We ran RPBE//rev-vdW-DF2 on the reaction Cu(cyclo[CCHCHCHCH])* → Cu* + cyclo[CCHCHCHCH]* on Al/Cu-terminated θ-CuAl2(101) (remark: this method puts whole depositions too far uphill) and found that its ΔrE for separately adsorbed species is -0.09 eV. We ran rev-vdW-DF2 on r²SCAN+rVV10 geometries on the reaction Si-O + H2 → Si-H + H-O of one molecule with one Si-O bond in compacted amorphous SiO2 (scissile bond of 1.65 Å chosen to give a low-energy product, attacked Si center 4-fold coordinated by O, departing O 2-fold by Si with a bond angle of 124°) (remark: the same calculation in r2SCAN+rVV10 missed its lab check on reaction energies; the glass is a bond-switching model) and found that its E(product) − E(empty glass) − E(free molecule) is 0.28 eV.